Simulation summary

According to HSE06, CaCuF<sub>4</sub> [I4/mcm] has a computed E<sub>gap</sub> of 5.64 eV.
At the PBEsol level, GeLi<sub>2</sub>Ni [F-43m] shows a magnetization M of 0.00 Bohr magnetons per atom.